When one Ag interstitial in FSG (SiOF) with 7% F (total charge +1, sample mean over the set of cells) is calculated with RPA on r2SCAN's orbitals (remark: not checked against measurements; the glass is a bond-switching model; from 1 of 3 cells), the shift relative to r2SCAN in the migration barrier over 10 Å from the lowest site is -0.05 eV.